Calculated properties

delafossite CuTaN₂ in #166, (0001) biaxial strain, ε∥ = +2.4%, ε⊥ = 0; DFT (PBEsol); strain energy: 18.17 meV/atom; average in-plane stress (tensile positive): 10.23 GPa
Pb₃ZrTi₂O₉ in #65, at a pressure of 1.5 GPa; DFT (PBEsol); volume: 12.7 Å3/atom
Sn4SSe3 in P4/mmm; DFT (PBEsol); heat of formation: -0.44 eV per atom
Y₂AgO₄ in #139, at a pressure of 8 GPa; DFT (PBEsol); a-axis lattice constant: 3.950 Å; unit-cell edge length c: 11.10 Å; density ρ: 6.704 g cm⁻³; mean distance to the closest neighbouring atom: 2.129 Å; min. Y–1NN distance: 2.245 Å; longest Y–neighbour distance in the first coordination sphere: 2.245 Å
CoNiSi4 in P4/mmm; DFT (PBEsol); volume: 12.6 Å3/atom
Rb₂KAsF₆ in #225, fixed Rb₂KInF₆ cell; r2SCAN meta-GGA; mean distance to the closest neighbouring atom: 2.334 Å; average nearest-neighbor distance at the 6-coordinate As site: 2.052 Å
CsPbBr3 in Amm2; PBE+D3; calculated bandgap energy: 1.85 eV
Mn₃S₂Se in #119, biaxially strained by -3.6% in the (001) plane; PET-OMat-S (machine-learned potential) (remark: not the ground state); strain energy: 9.276 meV/atom; average in-plane stress (tensile positive): -1.661 GPa
ordered Mg₀.₂₅Zn₀.₇₅O in #25; DFT (PBE); a-axis lattice constant: 3.273 Å; cell parameter along the b axis: 6.529 Å; unit-cell edge length c: 4.600 Å; density ρ: 4.805 g cm⁻³; mean distance to the closest neighbouring atom: 1.993 Å; min. Zn–1NN distance: 1.996 Å
ScTaO₄ in #115, fixed YTaO₄ cell; DFT (PBE); lowest zone-center optical phonon frequency (negative if imaginary): -146.8 cm⁻¹; average electronic part of the relative permittivity: 6.035
ordered In₀.₇₅Al₀.₂₅N in #6, +2% axial strain along [100] at fixed cross-section; GFN1-xTB (tight binding); strain energy: 2.715 meV/atom; uniaxial stress (tension positive): 2.694 GPa
WTiO₄ in #31, at a pressure of 8 GPa; r2SCAN meta-GGA; longest O–neighbour distance in the first coordination sphere: 2.058 Å; (V − V0)/V0: -2.934 %
MoS2, sheet; MS2; E_vac − E_VBM: 6.12 eV
ordered AlP₀.₂₅As₀.₇₅ in #7; MACE-MPA-0 (machine-learned potential); Debye characteristic temperature from elastic data: 394.2 K
LaFeO₃ in #62, biaxially strained by +1.5% in the (010) plane; DFT (PBEsol); electronic DOS in a window of about ±0.4 eV centered on the Fermi energy: 0.544 states/eV per atom; spin polarization around the Fermi energy: -60.38 %; largest on-site spin moment: 2.604 μB; average in-plane stress (tensile positive): 4.454 GPa; vs measured: unstrained LaFeO3 (Pnma): ordered moment 4.6 μB (for Fe)
V₅C₂N₃ in #166; PET-OMat-S (machine-learned potential); volume: 8.9 Å3/atom
CoNi₃Si₄ in #6, biaxially strained by +1.5% in the (010) plane; GFN1-xTB (tight binding); volume: 13.4 Å3/atom
MgZnHf₂O₆ in #146, biaxially strained by +0.5% in the (112̄0) plane; r2SCAN meta-GGA; a-axis lattice constant: 5.272 Å; unit-cell edge length c: 14.30 Å; density ρ: 7.888 g cm⁻³; mean distance to the closest neighbouring atom: 2.021 Å; min. O–1NN distance: 2.009 Å; longest O–neighbour distance in the first coordination sphere: 2.396 Å
CeCu₃GaAl in #10, (010) biaxial strain, ε∥ = +2.4%, ε⊥ = 0; DFT-LDA; calculated bandgap energy: 0.00 eV
ScZn₂Se₃F in #187; PET-MAD-S 1.6 (machine-learned potential); polycrystalline shear modulus in the Voigt-Reuss-Hill approximation: 20.86 GPa; Young's modulus (Voigt–Reuss–Hill average): 58.11 GPa; C11: 143.0 GPa; C12: 85.75 GPa; C13: 48.66 GPa; C33: 159.7 GPa
AlInO₃ in #167, biaxially strained by +1% in the (0001) plane; DFT (PBE); calculated minimum direct band gap: 1.837 eV
Nb₂AlC MAX phase; DFT (PBE); a-axis lattice constant: 3.117 Å; unit-cell edge length c: 13.94 Å; density ρ: 6.365 g cm⁻³; mean distance to the closest neighbouring atom: 2.359 Å; min. C–1NN distance: 2.187 Å; longest C–neighbour distance in the first coordination sphere: 2.187 Å; vs measured: a = 3.103, c = 13.83 Å, density 6.34 g/cm³ (polycrystal)
CoZnO₂ in #8, biaxially strained by -2.25% in the (001) plane; DFT (PBEsol); magnetic moment: 0.00 μB/atom
YGe₂SbTe₅ in #156, P3m1 ordering, 10% unlike pairs; DFT (PBEsol) (remark: doubtful: it includes the strain energy of another functional's geometry); heat of formation: -0.36 eV per atom